First-principles data

Ca2CdAs2 [Cmc21], neutral Ca vacancy (5-fold site), 30-atom cell, from the pure elements; r²SCAN (remark: doubtful); defect formation energy: 4.5 eV